Simulation summary

transition-state theory on r2SCAN+rVV10 gives the reaction [C6H6N]* + Ru(cymene)(chd) → [C6H6N]Ru(cymene)* + chd (Ru(cymene)(chd) = (1,3-cyclohexadiene)(p-cymene)ruthenium) at a full inhibitor layer of aniline (bound by aniline → C6H6N* + ½ H2; 4.5 per nm²), less one molecule per cell, on pristine TiN(100) (1.78 nm² cell, gas at 10 Pa) (remark: not checked against measurements; a spectator ligand has slipped on or left its metal; an unconfirmed saddle; with estimated vibrations) a log10 of the reaction probability at 250 °C of -23.5. transition-state theory on rev-vdW-DF2//r2SCAN+rVV10 predicts that tetraisopropoxohafnium adsorbed on a full inhibitor layer of aniline (bound by aniline + OH* → C6H6N* + H2O; 4.2 per nm²) on amorphous HfO2 with 6.7 OH per nm² (1.19 nm² cell, gas at 10 Pa) (remark: not checked against measurements; crowded by its periodic images; one patch of a glass that a learned potential made; with estimated vibrations) has a log10 of the equilibrium site occupancy (fraction of sites) by the intact molecule at 250 °C, neglecting reactions of -8.5.